- gas-phase reaction Hf(N(CH3)2)3Cp + Si(NH2)4 → Hf(N(CH3)2)3(NH2) + Si(NH2)3(cyclo[CHCHCHCHCH]), second reactant: a molecular model of an amino group; surface modeled: silicon nitride: ωB97X-D3(BJ) Hf-N bond length in the first product (bond formed by the reaction) 2.07 Å, MBO of the newly formed Hf–N bond in product 1 1.08, Hirshfeld charge q(Hf) in the first product 0.71 e, r_Si–C (new bond in product 2) 1.91 Å, Mayer bond order of the second product's new silicon–carbon bond 0.92, Si Hirshfeld charge (product 2) 0.45 e